Computed values

According to r2SCAN+rVV10, zb-Al0.75Sc0.25N:Ga with Ga on 25% of cation sites (stress-free, one quasi-random Al24Sc12Ga12N48 cell) has an effective CN of N of 3.9 and an average bond length of N of 1.948 Å.
At the r2SCAN+rVV10 level, a free-standing (011) film of 8 cation layers cut from polar orthorhombic (Pca21) ZrO2 (polar axis c, with 3 × (O added as a peroxide) on each face per 38 Å² cell) (remark: not checked against measurements; rough) shows a ΔE(S→T) of 3.9 eV.
According to transition-state theory on r2SCAN+rVV10, the reaction EtI → C2H5* + I* (EtI = iodoethane) on bare W(110) (1.13 nm² cell, gas at 10 Pa) (remark: this method missed its lab check on sticking probabilities; with estimated vibrations) has an Arrhenius Ea of the reaction from the adsorbed state at 250 °C of 0.16 eV, a log10 of the forward prefactor in s⁻¹ at 250 °C, with the adsorbed state as the initial state of 13.6, a log10 of the rate constant from the adsorbed state in s⁻¹ at 250 °C of 12.1, a log10(k_−1/s⁻¹) for the reverse step at 250 °C of -9.3 and a log10 of the fraction of impinging molecules that react at 250 °C of 0.0.
At the harmonic transition-state theory on rev-vdW-DF2 level, loss of one I atom from adsorbed SiBrI3 to the surface, forming SiBrI2* and I*, on Si-terminated WSi2(112) in the tetragonal phase (remark: this method missed its lab check on barriers) shows a log10 of the reverse reaction rate per site in s⁻¹ at unit coverages and 300 °C of 8.7 and a log₁₀ of the surface reaction probability per collision from the gas phase at 300 °C of 0.0.
At the DFT-LDA level, wurtzite GaN co-doped with Ca (25% of cation sites) and Si (25% of cation sites) (stress-free, one quasi-random Ga24Ca12Si12N48 cell, uniform polarization reversal through the layered hexagonal structure) (remark: not checked against measurements) shows a polarization switching barrier of 334.4 meV per formula unit, an end-point energy difference of the switching path (final minus initial) at fixed dopant arrangement of 2.3 meV per formula unit and a half the switched polarization along c of 123.4 μC/cm2.
At the B3LYP-D4/C-PCM level, the second transition state in the aqueous cleavage of the Si-C bond of Si(OSiH3)3-CH3 (a cluster model of a low-k organosilicate) by water (helped by ethylenediamine) (3 further explicit waters, etchant at 1 mol/L, associative path; at this point: Si-C breaks and H transfer) shows a Si–C distance to the leaving group of 2.552 Å and a modulus of the imaginary frequency ωi of 828 1/cm.
At the r2SCAN + Boltzmann transport with a constant mean free path level, nickel phosphide (Ni2P) (P-62m, no. 189) (r2SCAN structure) (remark: this method missed its lab check; a component's sign depends on the scattering that is assumed) shows an ordinary Hall coefficient for B ∥ a and ωcτ ≪ 1 at 295 K (RH < 0 for electrons) of 1.57 ×10⁻¹⁰ m³/C, a low-field ordinary Hall coefficient RH at 295 K for B ∥ c of 1.97 ×10⁻¹⁰ m³/C and a low-field ordinary Hall constant at 295 K, averaged over field directions (positive if hole-like) of 1.70 ×10⁻¹⁰ m³/C.
At the ωB97X-D3(BJ) level, the gas-phase reaction MoH2Cp2 + HOSiH2OSiH2OH → MoH(OSiH2OSiH2OH)Cp2 + H2 (second reactant: a molecular model of a pair of neighbouring silanols; surface modeled: silica) shows an entropy of activation at 298 K and 1 bar (singlet pathway, from separated reactants) of -186.0 J/(mol K) and a ZPE contribution to ΔH‡ relative to the separated reactants on the singlet surface of -6.1 kJ/mol.